Simulation summary

According to r2SCAN meta-GGA, TiO2 (I41/amd) (anatase structure, in shear on (001) along [010], other stresses relaxed) has a separation of the titanium–oxygen neighbours most extended by the load when sheared to 17.5% strain of 2.130 angstrom. According to r2SCAN meta-GGA, BTO (P4mm) (tetragonal perovskite structure, shear on the (011) plane in the [100] direction, all other stress components relaxed) (remark: in r2SCAN the structure is unstable, or nearly so, even before it's strained) has a separation of the titanium–oxygen neighbours most extended by the load when sheared to 10.5% strain of 2.251 angstrom, a separation of the titanium–oxygen neighbours most extended by the load when sheared to 14% strain of 2.358 angstrom, a separation of the titanium–oxygen neighbours most extended by the load when sheared to 15.8% strain of 2.432 angstrom, a separation of the titanium–oxygen neighbours most extended by the load when sheared to 17.5% strain of 2.526 angstrom and a separation of the titanium–oxygen neighbours most extended by the load when sheared to 21% strain of 2.736 angstrom.